Simulation summary

[LAK] Hf2Zr2C3N in R3m: density of states within about 0.4 eV of the Fermi level = 0.135 states/eV per atom
[GGA-PBEsol] ordered W0.5Mo0.5 in P21/m, (001) surface, thickness t = 10.3 Å: mean distance to the nearest neighbour = 2.585 Å, distance between the film's outermost nuclei = 8.597 Å, shortest distance between two atoms = 2.499 Å
[r2SCAN meta-GGA] RuIr in R-3m, (11-20) surface, 8.1 Å film: surface energy = 3.17 J/m²
[RPBE+D3] ilmenite-type LiAsO3, Ge-on-As substitution, site fraction 1/8: calculated widest gap near the Fermi level = 3.991 eV, calculated gap between filled and empty levels = 0.000 eV